compound, system, theory, remark, initial-state O 1s core-level shift (CLS) from the mean O binding energy in the defect-free film [eV], initial-state ΔBE(O 1s) vs. the same atom without the defect [eV]
low-density a-InGaZnO4 model with ρ = 5.53 g·cm⁻³, "O atom (bonded to 1 In, 1 Ga and 1 Zn; 3.10 Å from the defect) at an O vacancy (charge 0; the missing O was bonded to 2 In and 2 Ga; nearest metals Ga at 1.7 Å, In at 1.8 Å, In at 2.4 Å, Ga at 2.5 Å and In at 3.3 Å)", DFT (r2SCAN), not checked against measurements; a learned potential made the glass; with the core hole its sign may differ, -0.24, -0.13